When a 2D form of TaSn2SSe5 (Cm) (1-layer) is calculated with rVV10, the E_vac − EF is 5.44 eV.